Compound	Case	Method	Remark	Result
near-interfacial germanium vacancy in a SiO₂/Si₀.₇₅Ge₀.₂₅ heterostructure ((001) orientation, Si₀.₇₅Ge₀.₂₅ strained to match Si)	distance into Si₀.₇₅Ge₀.₂₅ from interface 2: 4.7 Å, first coordination shell of 1 Ge and 3 Si	HISS	one site in one model; a nearby site is lower; a lower state of another sort isn't counted; the same calculation in HSE06 missed its lab check	+1/0 CTL relative to the Si₀.₇₅Ge₀.₂₅ VBM 0.20 eV
Ni on Si's site near the interface of pseudomorphic Si0.75Ge0.25 on Si(001)	depth 2.1 Å in Si₀.₇₅Ge₀.₂₅ from interface 1, 4 Si nearest neighbours	r²SCAN	one site in one model	0/-1 CTL relative to the Si₀.₇₅Ge₀.₂₅ VBM 0.27 eV
Ge interstitial near the interface between HfO₂/SiO₂ and Si₀.₇₅Ge₀.₂₅(001) strained to Si	7.0 Å into the Si0.75Ge0.25 from interface 4, the lower (001) face of Si0.75Ge0.25 against SiO2, bonded to 2 Ge + 4 Si at charge +2, bonded to 3 Si at charge -2	HISS	one site in one model; one charge is only metastable; not converged with the cell's size; the same calculation in HSE06 missed its lab check	-1/-2 CTL relative to the Si₀.₇₅Ge₀.₂₅ VBM 1.43 eV